Q: What does r2SCAN with spin–orbit coupling give for electrons as charge carriers in monoclinic La₂MgO₆Pd (space group P2₁/c)?
A: The S (900 K, doping 1e+18 cm⁻³) is -787 μV K⁻¹, the S (900 K, doping 1e+19 cm⁻³) is -589 μV K⁻¹, the S (900 K, doping 1e+20 cm⁻³) is -391 μV K⁻¹ and the S (900 K, doping 1e+21 cm⁻³) is -195 μV K⁻¹.

Q: What does r2SCAN meta-GGA give for monoclinic Gd₂O₇Zr₂ (space group C2/m) (T = 600 K)?
A: The a-axis lattice thermal conductivity is 2.9 W m-1 K-1, the κ_L along b is 2.3 W m-1 K-1 and the κ_L,c is 2.4 W m-1 K-1.